amorphous In-Zn oxide (In:Zn = 5:1), In atom (with a share of the trapped electrons; neighbours O at 2.05, 2.06 and 2.43 Å; nearest metal In at 2.91 Å; 2.26 Å from the defect) at an O vacancy (charge 0; the missing O was bonded to 3 In; nearest metals In at 2.3 Å, In at 2.3 Å, In at 2.4 Å, In at 2.8 Å and In at 3.2 Å) by LAK ΔSCF on r²SCAN geometries (remark: not checked against measurements; a learned potential made the glass) => core-level In 3d binding-energy shift (relative to its element's mean in the defect-free film) -0.02 eV
amorphous In-Ga oxide (In:Ga = 1:1), In atom (neighbours O at 2.10, 2.12, 2.13, 2.13 and 2.20 Å; nearest metal Ga at 2.95 Å; 2.36 Å from the defect) at an O vacancy (charge +2; the missing O was bonded to 1 In and 2 Ga; nearest metals Ga at 1.9 Å, Ga at 2.1 Å, In at 2.4 Å, In at 3.4 Å and In at 3.6 Å) by HSE06 ΔSCF on r²SCAN geometries (remark: not checked against measurements; a learned potential made the glass; without the cell's charged background, about 0.2 eV higher per unit of positive charge) => core-level In 3d binding-energy shift (relative to its element's mean in the defect-free film) 0.70 eV
amorphous oxide of In and Ga in the atomic ratio 3:1, In atom (neighbours O at 2.07, 2.11, 2.16 and 2.20 Å; H at 1.79 Å; nearest metal In at 3.36 Å; 1.79 Å from the defect) at interstitial H (charge -1; as H on metal; nearest metals In at 1.8 Å, In at 1.9 Å, In at 3.0 Å, In at 3.1 Å and In at 3.1 Å) by r²SCAN ΔSCF (remark: not checked against measurements; a learned potential made the glass; usually not the lowest form at this charge; without the cell's charged background, about 0.2 eV higher per unit of positive charge) => core-level In 3d binding-energy shift (relative to its element's mean in the defect-free film) -0.06 eV
zinc-blende InP (F-43m), P–Be complex (P_In–Be_In), charge +1, atom: In with 4 P at 2.54 to 2.68 Å, 4.2 Å from the defect by HSE06 ΔSCF on r²SCAN geometries (remark: such values missed their lab check, which had only other elements; one k-point can split like atoms by about 0.3 eV) => core-level In 3d binding-energy shift (relative to the perfect crystal) 0.42 eV
a-In–Ga–Zn–O with cation ratio In:Ga:Zn = 3:2:1, In atom (with a share of the trapped electrons; neighbours O at 2.11, 2.13, 2.14, 2.16 and 2.46 Å; nearest metal In at 2.96 Å; 2.21 Å from the defect) at an O vacancy with one H 2.0 Å away (charge -1; as H on metal; the missing O was bonded to 3 In and 1 Ga; the metals nearest to the vacant site are Ga at 1.8 Å, In at 1.8 Å, In at 2.2 Å, In at 2.4 Å and Ga at 3.8 Å) by HSE06 ΔSCF on r²SCAN geometries (remark: not checked against measurements; a learned potential made the glass; it may ionize in a larger cell; metals trap two of the electrons, and in HSE06 such forms are almost never as stable as charge +1; without the cell's charged background, about 0.2 eV higher per unit of positive charge) => core-level In 3d binding-energy shift (relative to its element's mean in the defect-free film) -0.51 eV
amorphous In-Ga oxide (In:Ga = 1:2), In atom (with a share of the trapped electrons; neighbours O at 2.10, 2.10 and 2.14 Å; nearest metal Ga at 2.54 Å; 4.96 Å from the defect) at interstitial H (charge -1; as a hydroxyl; nearest metals Ga at 2.4 Å, Ga at 2.4 Å, Ga at 2.5 Å, In at 2.6 Å and Ga at 3.1 Å) by HSE06 ΔSCF on r²SCAN geometries (remark: not checked against measurements; a learned potential made the glass; metals trap two of the electrons, and in HSE06 such forms are almost never as stable as charge +1; includes a lasting rearrangement of the glass; without the cell's charged background, about 0.2 eV higher per unit of positive charge) => core-level In 3d binding-energy shift (relative to its element's mean in the defect-free film) -0.39 eV
amorphous oxide of In and Zn in the atomic ratio 2:1, In atom (with a share of the trapped electrons; neighbours O at 2.14, 2.19, 2.24 and 2.38 Å; nearest metal Zn at 2.84 Å; 1.81 Å from the defect) at an O vacancy holding one H (charge -1; as H on metal; the missing O was bonded to 2 In and 2 Zn; nearest metals Zn at 1.8 Å, In at 1.8 Å, Zn at 2.3 Å, In at 2.3 Å and Zn at 3.3 Å) by HSE06 ΔSCF on r²SCAN geometries (remark: not checked against measurements; a learned potential made the glass; the structure isn't a minimum in HSE06; it may ionize in a larger cell; metals trap two of the electrons, and in HSE06 such forms are almost never as stable as charge +1; without the cell's charged background, about 0.2 eV higher per unit of positive charge) => core-level In 3d binding-energy shift (relative to its element's mean in the defect-free film) -0.62 eV
amorphous oxide of In and Zn in the atomic ratio 1:1, In atom (with a share of the trapped electrons; neighbours O at 2.07, 2.10 and 2.19 Å; nearest metal In at 2.92 Å; 1.41 Å from the defect) at an O vacancy (charge 0; the missing O was bonded to 4 In; nearest metals In at 1.4 Å, In at 2.0 Å, In at 2.4 Å, In at 2.5 Å and Zn at 3.3 Å) by r²SCAN ΔSCF (remark: not checked against measurements; a learned potential made the glass) => core-level In 3d binding-energy shift (relative to its element's mean in the defect-free film) 0.02 eV
a-In–Ga–Zn–O with cation ratio In:Ga:Zn = 3:1:1, In atom (neighbours O at 2.05, 2.07, 2.08, 2.13 and 2.24 Å; nearest metal Ga at 3.09 Å), quenched structure 8, no defects by r²SCAN ΔSCF (remark: not checked against measurements; a learned potential made the glass) => core-level In 3d binding-energy shift (relative to its element's mean in the defect-free film) -0.04 eV
reduced-density amorphous InGaZnO4 (ρ = 5.24 g cm⁻³), In atom (with a share of the trapped electrons; neighbours O at 2.10, 2.17, 2.20, 2.24 and 2.32 Å; nearest metal In at 2.86 Å; 1.98 Å from the defect) at an O vacancy with one H 2.6 Å away (charge -1; as H on metal; the missing O was bonded to 2 In and 2 Zn; the metals nearest to the vacant site are In at 1.6 Å, In at 2.0 Å, Zn at 2.2 Å, Zn at 2.3 Å and Ga at 3.4 Å) by r²SCAN ΔSCF (remark: not checked against measurements; a learned potential made the glass; metals trap two of the electrons, and in HSE06 such forms are almost never as stable as charge +1; without the cell's charged background, about 0.2 eV higher per unit of positive charge) => core-level In 3d binding-energy shift (relative to its element's mean in the defect-free film) -0.68 eV
amorphous oxide of In and Zn in the atomic ratio 1:5, In atom (with a share of the trapped electrons; neighbours O at 2.16, 2.17 and 2.21 Å; nearest metal Zn at 2.77 Å; 1.7 Å from the defect) at an O vacancy (charge 0; the missing O was bonded to 2 In and 2 Zn; nearest metals In at 1.7 Å, Zn at 1.9 Å, Zn at 2.1 Å, In at 2.9 Å and Zn at 3.2 Å) by r²SCAN ΔSCF (remark: not checked against measurements; a learned potential made the glass; it may ionize in a larger cell) => core-level In 3d binding-energy shift (relative to its element's mean in the defect-free film) -0.34 eV
amorphous In-Ga-Zn oxide (In:Ga:Zn = 1:3:2), In atom (with a share of the trapped electrons; neighbours O at 2.09, 2.10, 2.22 and 2.26 Å; nearest metal Ga at 2.68 Å; 2.65 Å from the defect) at interstitial H (charge -1; as a hydroxyl; nearest metals Ga at 2.4 Å, Zn at 2.4 Å, In at 2.7 Å, Ga at 3.0 Å and Ga at 3.0 Å) by LAK ΔSCF on r²SCAN geometries (remark: not checked against measurements; a learned potential made the glass; metals trap two of the electrons, and in HSE06 such forms are almost never as stable as charge +1; without the cell's charged background, about 0.2 eV higher per unit of positive charge) => core-level In 3d binding-energy shift (relative to its element's mean in the defect-free film) -0.58 eV
amorphous In2O3, In atom (with a share of the trapped electrons; neighbours O at 2.07, 2.11, 2.26 and 2.28 Å; nearest metal In at 3.14 Å; 1.95 Å from the defect) at an O vacancy (charge 0; the missing O was bonded to 4 In; nearest metals In at 2.0 Å, In at 2.2 Å, In at 2.5 Å, In at 2.5 Å and In at 3.4 Å) by r²SCAN ΔSCF (remark: not checked against measurements; a learned potential made the glass; it may ionize in a larger cell) => core-level In 3d binding-energy shift (relative to its element's mean in the defect-free film) -0.62 eV
amorphous In-Ga-Zn oxide (In:Ga:Zn = 2:3:1), In atom (neighbours O at 2.03, 2.08, 2.09 and 2.20 Å; nearest metal Zn at 3.10 Å; 2.44 Å from the defect) at an O vacancy (charge +2; the missing O was bonded to 1 In, 1 Ga and 1 Zn; nearest metals Zn at 2.3 Å, In at 2.4 Å, Ga at 2.6 Å, In at 3.0 Å and In at 3.2 Å) by r²SCAN ΔSCF (remark: not checked against measurements; a learned potential made the glass; includes a lasting rearrangement of the glass; without the cell's charged background, about 0.2 eV higher per unit of positive charge) => core-level In 3d binding-energy shift (relative to its element's mean in the defect-free film) 1.05 eV
amorphous In-Ga-Zn oxide (In:Ga:Zn = 2:1:2), In atom (neighbours O at 2.10, 2.15, 2.17, 2.20, 2.23 and 2.24 Å; nearest metal Zn at 3.04 Å), defect-free, quenched sample 5 by HSE06 ΔSCF on r²SCAN geometries (remark: not checked against measurements; a learned potential made the glass) => core-level In 3d binding-energy shift (relative to its element's mean in the defect-free film) -0.20 eV
amorphous In-Ga-Zn oxide (In:Ga:Zn = 4:1:1), In atom (neighbours O at 2.13, 2.15, 2.16, 2.16 and 2.22 Å; H at 2.01 Å; nearest metal In at 3.19 Å; 2.01 Å from the defect) at an O vacancy holding one H (charge -1; as H on metal; the missing O was bonded to 3 In; nearest metals In at 2.0 Å, In at 2.1 Å, In at 2.3 Å, In at 3.1 Å and In at 3.3 Å) by LAK ΔSCF on r²SCAN geometries (remark: not checked against measurements; a learned potential made the glass; metals trap two of the electrons, and in HSE06 such forms are almost never as stable as charge +1; includes a lasting rearrangement of the glass; without the cell's charged background, about 0.2 eV higher per unit of positive charge) => core-level In 3d binding-energy shift (relative to its element's mean in the defect-free film) -0.04 eV
a-In–Ga–Zn–O with cation ratio In:Ga:Zn = 10:1:1, In atom (with a share of the trapped electrons; neighbours O at 2.09, 2.21, 2.32 and 2.38 Å; nearest metal In at 3.03 Å; 2.85 Å from the defect) at interstitial H (charge -1; as a hydroxyl; nearest metals Zn at 2.5 Å, In at 2.6 Å, In at 2.8 Å, In at 2.9 Å and In at 3.3 Å) by r²SCAN ΔSCF (remark: not checked against measurements; a learned potential made the glass; it may ionize in a larger cell; metals trap two of the electrons, and in HSE06 such forms are almost never as stable as charge +1; without the cell's charged background, about 0.2 eV higher per unit of positive charge) => core-level In 3d binding-energy shift (relative to its element's mean in the defect-free film) -0.48 eV